DFT-PBEsol gives Fe2 Mn1 Ni3 in Amm2, No. 38 a magnetic moment per atom of 1.5 μB per atom.

PBEsol+SOC predicts that Cu1 Ga1 U1 in P63/mmc, No. 194 (remark: doubtful) has a magnetic moment per atom of 0.0 μB per atom.

r2SCAN-L gives rock-salt neptunium monoantimonide a magnetic moment per atom of 2.0 μB per atom.

DFT-PBEsol predicts that Fe2 Ni7 Pd3 in Cmmm, No. 65 has a magnetic moment per atom of 0.9 μB per atom.